DFT results

formula & space group & system & method & remark & result \\
\hline
bare W(110) facet & - & reaction Me* + H* → CH4 (ligand's removal by adsorbed hydrogen; following CH4 → Me* + H*), 1.13 nm² cell & transition-state theory on rev-vdW-DF2//r2SCAN+rVV10 & not checked against measurements & log k (base 10, s⁻¹) relative to an intermediate as the starting state, T = 100 °C -7.2; log k (base 10, s⁻¹) relative to an intermediate as the starting state, T = 200 °C -2.6; log k (base 10, s⁻¹) relative to an intermediate as the starting state, T = 300 °C 0.5; log k (base 10, s⁻¹) relative to an intermediate as the starting state, T = 400 °C 2.6 \\
2H-molybdenum disulphide & - & Re incorporated on the Mo sublattice complexed with N incorporated on the S sublattice, 2H polytype, at the measured lattice, charge 0, atom: N with 1 Re at 2.02 Å and 2 Mo at 2.03 Å, part of the defect & r2SCAN ΔSCF & such values missed their lab check & N 1s XPS chemical shift vs. N on the S site (q = -1) 0.68 eV; initial-state N 1s binding-energy shift with respect to the N_S defect with charge -1 0.68 eV; N 1s XPS shift due to final-state effects (referenced to nitrogen substituting for sulfur in the -1 charge state) 0.00 eV \\
3C-SiC & F-43m & B on C's site next to P on Si's site, 3C polytype, charge +1, spin 1/2, about Cs symmetry, nucleus: P with 3 C at 1.83 Å and 1 B at 1.86 Å, part of the defect, 1.86 Å from the atom with the most spin & DD-PBE0 on HSE06 geometries & probably depends on the cell's size & atomic spin population (Voronoi partitioning) 0.005 electrons \\
reaction Ti(CH3)2Cp2* → Ti(CH3)2(Cp)* + (Cp)* on Si-terminated C54-TiSi2(111) precovered with 2.8 (Cp) per nm² & - & 1.82 nm² cell & RPBE//rev-vdW-DF2 & the reactant is unbound in this method, so this means little & barrier height from the adsorbed reactant to the transition state 2.79 eV \\
the reaction HI* → H* + I* on Ru(0001) precovered with 11.8 O per nm² & - & 1.02 nm² cell & RPBE//rev-vdW-DF2 & the saddle is mainly another motion than the bond's breaking & E_TS − E(separately adsorbed products) 0.84 eV \\
wurtzite aluminum nitride & - & Mo incorporated on the Al sublattice, charge 0, spin 1/2, about Cs symmetry, nucleus: Mo with 5 N at 1.98 to 2.63 Å, part of the defect and with the most spin & PBEsol on HSE06 geometries & transition-metal guests' couplings missed their lab check; the ground state is unsure; the orbital term is left out, and may be large & ⁹⁵Mo Fermi contact coupling 51.1 MHz; molybdenum-95 axial hyperfine coupling b (A∥ = a + 2b) 26.5 MHz \\
reaction HfCp2Cl* → HfCpCl* + (Cp)* on Si-terminated HfSi(210) (axes b < c < a) & - & - & harmonic transition-state theory on r2SCAN+rVV10//rev-vdW-DF2 & the same calculation in rev-vdW-DF2 missed its lab check on barriers & lg(k_fwd/s⁻¹) at 200 °C 9.0; lg(k_fwd/s⁻¹) at 300 °C 9.7; lg(k_fwd/s⁻¹) at 400 °C 10.2; log10 k_b (s⁻¹ per site, unit coverages) at 300 °C 6.1 \\
amorphous Ga-Zn oxide (Ga:Zn = 2:1) & - & O atom (bonded to 3 Ga; 2.71 Å from the defect) at an O vacancy with one H 2.3 Å away (charge -1; as H on metal; the missing O was bonded to 2 Ga and 1 Zn; the metals nearest to the vacant site are Zn at 1.2 Å, Ga at 1.7 Å, Ga at 2.5 Å, Ga at 3.0 Å and Ga at 3.1 Å) & r2SCAN meta-GGA & such values missed their lab check; a learned potential made the glass; metals trap two of the electrons & ¹⁷O quadrupolar coupling constant C_Q 6.02 MHz; EFG tensor asymmetry 0.65 \\
β-gallium(III) oxide & - & H interstitial defect complexed with a vacancy on the Ga sublattice, on the Ga site with 4 O neighbours at a mean 1.84 Å, net spin 1 μB at charge +1 and 2 μB at charge 0, in a metastable form at charge +1 & r2SCAN meta-GGA & may be a broken-symmetry spin state; one charge is never the lowest (negative U); the spin is unsure & total mass-weighted distortion ΔQ (+1/0) 2.20 amu^½ Å; largest atomic displacement between the +1 and 0 charge states 0.16 Å \\
MgZnSe2 (magnesium zinc selenide) & P-4m2 & Sn incorporated on the Mg sublattice, an ordered alloy & r2SCAN+rVV10 & - & nearest-neighbour Sn–Se distance, charge state 0 2.84 Å; Δr(Sn) from the lattice site, q = 0 0.02 Å \\
bilayer of H-MoSTe (Te-Mo-S from the bottom) on MoSe2 sliding from AbA BcB to AbA CaC stacking & - & sites lettered from the bottom, anions in capitals, strained to a common lattice & rev-vdW-DF2 & not checked against measurements; sensitive to the choice of valence shells & binding energy between AbA CaC-stacked layers 23.26 meV/Å^2; sliding barrier E_b from the AbA CaC state 20.70 meV per unit cell; sliding barrier per unit area E_b/A from AbA CaC stacking 2.172 meV/Å^2; energy barrier to interlayer sliding away from AbA BcB stacking order 12.39 meV per unit cell; interlayer τ_max (sliding from AbA CaC) 542 MPa \\
aqueous equilibrium [Cd(C6H6O7)(H2O)3] + 2 H2O ⇌ [Cd(C6H5O7)(H2O)5]⁻ + H⁺ & - & ligand, in any protonation state: citrate & r2SCAN-D4/SMD//B3LYP-D4 with 12 explicit outer waters & the same calculation in ωB97M-V/SMD missed its lab check; the method's mean absolute error on like measurements is 2.6 log units & −log K_a at 25 °C 1.3 \\
clean anatase TiO2(101) surface & - & Hf atom (in C4H12HfN2; bonded to 2 N, and to 4 O of the surface) of the adsorbed product of the step Hf(NMe2)3* → Hf(NMe2)2* + NMe2* (earlier: Hf(NMe2)4 dissociates at its bond to NMe2), coverage 0.86 per nm² & HSE06 ΔSCF on r2SCAN+rVV10 geometries & not checked against measurements; the product may have lower forms; less sure for a transition metal in a compound & XPS chemical shift of Hf 4f7/2 with respect to Hf bonded to 4 N in TDMAHf vapor 1.41 eV \\
disilicon dinitride oxide & Cmc2_1 & P incorporated on the Si sublattice, net spin 0 μB at charge +1 and 1 μB at charge 0 & HSE06 hybrid DFT & one charge is never the lowest (negative U) & total mass-weighted distortion ΔQ (+1/0) 3.13 amu^½ Å; largest atomic displacement between the +1 and 0 charge states 0.53 Å \\
migration of the Cl atom deeper into TaSi2 at its Si-terminated (10-12) surface & - & 1.0 Cl atoms/nm², from its most stable site up to 2.15 Å deep to that 2.15 to 4.3 Å deep & BEEF-vdW on rescaled rev-vdW-DF2 geometries & not checked against measurements; a host atom moved far off its site; metastable, as a structure with a displaced host atom lies over 1 eV lower; the saddle leads to a state with a displaced host atom; not the effective barrier, as the route passes a lower minimum that would trap the atom & energy of the saddle point relative to the starting site, without zero-point energy 1.43 eV \\
aminated monoclinic HfO2(001) with 3.8 bridging NH2 and 3.8 bridging OH per nm² & - & band of the scissor of NH2 bonded to two Hf (one mode per cell) at the reacting site before the step N-H* + SiMe3(NMe2) → N-SiMe3* + HNMe2, 1.1 nm² cell & rev-vdW-DF2 & such values missed their lab check in r2SCAN+rVV10 & harmonic vibrational frequency 1516 1/cm \\
InGaZnO4 & P2/m & Hf on In's site next to interstitial F, with its cations ordered, on the In site with 6 O neighbours at a mean 2.19 Å, net spin 0 μB at charge +2 and 1 μB at charge +1 & HSE06 hybrid DFT & the same atoms are lower as another defect & (2+/1+) double donor level above the valence band 0.23 eV; (2+/1+) double donor level below the conduction band 2.79 eV \\
La2Si2O7 with an amorphous structure & - & reaction La-O + CH3OH → La-OCH3 + H-O of one molecule with one La-O bond, at one 2.74 Å bond picked as typical, with the attacked La bonded to 7 O, and the leaving O to 4 La at angles of 94°, 105° and 133° to the bond, before the molecule comes & r2SCAN+rVV10 & a learned potential made the glass & atoms-in-molecules (AIM) charge on the La undergoing attack 2.26 e; AIM charge on the departing oxygen atom -1.36 e \\
bare Ti(0001) & - & Mo atom (in Cl4Mo; bonded to 4 Cl, and to 3 Ti of the surface) of the adsorbed product of the step MoCl5 → MoCl4* + Cl*, coverage 0.84 per nm² & RPBE ΔSCF on r2SCAN+rVV10 geometries & its lab check passed, but had no case like this; its calibration, in a metal, may not carry over; the product may have lower forms; less sure for a transition metal in a compound & Mo 3d5/2 core-level binding energy relative to E_F (calibrated against one experimental peak) 227.35 eV \\
monoclinic ZrO2 & P21/c & Si on Zr's site, neutral, Si relaxed off the site & DFT (PBEsol) & - & Si self-force constant along the softest principal axis 22.8 eV/Å²; intermediate principal value of the onsite force-constant tensor Φ_ii of the silicon atom 33.6 eV/Å²; maximum principal value of the onsite force-constant tensor Φ_ii of the silicon atom 36.1 eV/Å² \\
gaseous NiOCl2 & - & - & r2SCAN-D4//ωB97X-D3(BJ) & the singlet is spin-contaminated, so the true gap may be twice this & energy of the singlet relative to the quintet 58.9 kJ/mol \\
O vacancy with added N near the Al2O3/GaN(0001) interface & - & 1.1 Å into the amorphous Al2O3 from interface 2, the N face, (000-1), of GaN against Al2O3 & HSE06 hybrid DFT & one site in one model & total spin moment in charge state +1 0.00 μ_B; length of the shortest bond formed by the N atom, with N, in the +1 charge state 1.601 Å; net atomic charge on the N atom from IAO population analysis, charge state +1 -0.73 e \\
SiH3SiH2SiH2 on CO-covered, Si-terminated Mo3Si(110) (CO coverage 3.0 nm⁻²) & - & 1.35 nm² cell & r2SCAN+rVV10//rev-vdW-DF2 & the same calculation in rev-vdW-DF2 missed its lab check on clean surfaces; an adsorbate has partly split & ΔΔE_ads vs. clean surface (positive = weaker binding) 0.07 eV \\
elementary step SiHCl3* → SiCl3* + H* on the Si termination of NbSi2(10-12) at 5.2 nm⁻² I precoverage & - & 1.53 nm² cell & harmonic transition-state theory on rev-vdW-DF2 & this method missed its lab check on clean surfaces' barriers; may be too fast, as any rise to the separated fragments isn't counted & log10 of the reactive sticking coefficient at 300 °C, neglecting site blocking by the layer -7.0 \\
reaction Al(Me-amd)I2* → AlI2* + Me-amd* on Al/Cu-terminated θ-CuAl2(101) & - & Me-amd: N,N'-dimethylacetamidinate & harmonic transition-state theory on r2SCAN+rVV10//rev-vdW-DF2 & the same calculation in rev-vdW-DF2 missed its lab check on barriers; a lower minimum than the products' lies just after the saddle & log10 k_b (s⁻¹ per site, unit coverages) at 300 °C 13.1 \\
amorphous oxide with a metal composition of In:Ga:Zn = 5:1:6 & - & In atom (bonded to 6 O at 2.11 to 2.36 Å), defect-free, quenched sample 7 & HSE06 on r2SCAN geometries & such values missed their lab check, which had only other elements; a learned potential made the glass; the sign means little, as η is near 1 & ¹¹⁵In C_Q 180 MHz \\
gas-phase proton-transfer ligand exchange between RuOF4 and HN(CH3)2 forming RuO(N(CH3)2)F3 + HF & - & - & transition-state theory with Eckart tunneling on ωB97M-V//ωB97X-D3(BJ) & this method missed its lab check on rates; overstated, as the saddle lies below the reactants & base-10 logarithm of the high-pressure-limit probability of reaction per collision at 100 °C 0.0; base-10 logarithm of the high-pressure-limit probability of reaction per collision at 200 °C -0.1; base-10 logarithm of the high-pressure-limit probability of reaction per collision at 300 °C -0.5; base-10 logarithm of the high-pressure-limit probability of reaction per collision at 400 °C -1.1 \\
near-interface O vacancy at SiO2 on fully relaxed Si0.5Ge0.5(001) & - & 0.0 Å into the amorphous SiO2 from interface 1, at a site bonded to 2 Si & r2SCAN meta-GGA & one site in one model; the same calculation in HSE06 missed its lab check & effective correlation energy U (negative for negative-U behavior), charge state -1 -2.18 eV \\
In-Zn-O in the amorphous phase (In:Zn at. ratio 1:3) & - & O atom (bonded to 3 In and 1 Zn at 1.96 to 2.37 Å), defect-free, quenched sample 6 & HSE06 on r2SCAN geometries & such values missed their lab check; a learned potential made the glass & ¹⁷O quadrupolar coupling constant C_Q 3.11 MHz \\
iron monoaluminide & Pm-3m & in tension along [100], other stresses relaxed & r2SCAN meta-GGA & a lower, probably false magnetic state was set aside; run without spin, though a magnetic state lies lower at the highest stress; past the first instability in r2SCAN & elastic strain energy per atom under a tensile strain of 7.5% 34.3 meV/atom; elastic strain energy per atom under a tensile strain of 10% 58.2 meV/atom; elastic strain energy per atom under a tensile strain of 12.5% 86.7 meV/atom; elastic strain energy per atom under a tensile strain of 15% 119.2 meV/atom; elastic strain energy per atom under a tensile strain of 17.5% 155.4 meV/atom; elastic strain energy per atom under a tensile strain of 20% 192.7 meV/atom \\
zinc telluride & F-43m & Pt interstitial defect, in the growth that favours it most, with chemical potentials relative to the elements of -0.55 eV for Pt & r2SCAN+rVV10 with HSE06 band edges & a lower state may be missing; not checked against measurements & defect formation energy at the valence band maximum (q = +1) 1.72 eV; defect formation energy at the valence band maximum (q = 0) 2.04 eV; defect formation energy at the valence band maximum (q = -1) 4.27 eV; defect formation energy at the valence band maximum (q = -2) 6.57 eV; defect formation energy at mid-gap 2.04 eV \\
a Si dangling bond (backed by two Si and one O) near the interface of HfSiO4 on Si(001) & - & 0.6 Å into the Si from interface 2, the lower (001) face of Si against HfSiO4, total charge 0, reaction: Si• + HCl → Si-Cl + H & r2SCAN meta-GGA & one path at one site in one model; the released atom ends up bonded, not free; an end point may not be fully relaxed; a higher saddle may be missing; the path dips below its end; only H's modes are counted; not checked against measurements & ZPE correction to E_a,fwd with ordinary hydrogen (protium) -0.036 eV; ΔE_ZPE‡ (forward, D) -0.025 eV; ΔE_ZPE,rev (H) 0.042 eV; change in reverse barrier height due to zero-point energy, D case 0.030 eV; ZPE correction to the reaction energy (H) -0.078 eV; change in reaction energy due to zero-point energy, deuterated -0.055 eV \\